First-principles data

LAK run on CdBiSbF8 in Cm, in the MgBiSbF8 lattice finished: calculated direct gap Eg,dir = 4.962 eV